Calculated properties

Q: What does r²SCAN give for Y4SiN3 (P63/mmc)?
A: The Y 4d projected DOS at the Fermi level (states/eV per Y atom) is 0.20, the Si 3p projected DOS at the Fermi level (states/eV per Si atom) is 0.24 and the N 2p projected DOS at the Fermi level (states/eV per N atom) is 0.012.

Q: What does r²SCAN give for MnSi4P4 (P1)?
A: The Mn 3d projected DOS at the Fermi level (states/eV per Mn atom) is 1.06, the Si 3p projected DOS at the Fermi level (states/eV per Si atom) is 0.060 and the P 3p projected DOS at the Fermi level (states/eV per P atom) is 0.046.